Simulation summary

## monoclinic TlTbW2O8 (#15)
HSE06 results
remark: 4f levels left out
calculated minimum direct energy gap: 4.32 eV
calculated band gap with SOC: 4.16 eV
calculated minimum direct band gap with spin-orbit coupling: 4.26 eV

## cubic Ca6Ir7Al16 (#225)
r2SCAN results
remark: metallic, and in good metals electrons carry most of the heat
B/G: 1.62
speed of sound (longitudinal): 5.82 km s⁻¹
shear wave velocity: 3.39 km s⁻¹
mean sound velocity v_m: 3.76 km s⁻¹
Debye temperature T_D: 433 K
theoretical minimum κ_L: 1.0 W/(m·K)

## orthorhombic MgNi2Sn2 (#59)
r2SCAN results
imaginary part of the dielectric constant due to interband transitions at 0.5 eV: 27
imaginary part of the dielectric constant due to interband transitions at 0.75 eV: 22
imaginary part of the dielectric constant due to interband transitions at 1 eV: 29
imaginary part of the dielectric constant due to interband transitions at 1.25 eV: 21
imaginary part of the dielectric constant due to interband transitions at 1.5 eV: 21
imaginary part of the dielectric constant due to interband transitions at 2 eV: 16

## triclinic ZnSnP2O7 (#2)
r2SCAN results
modulus of rigidity: 19.2 GPa
E-modulus: 47.8 GPa
Poisson's ratio σ: 0.24
density: 3.87 g/cm³
bulk modulus: 19.4 GPa
A^U: 8.0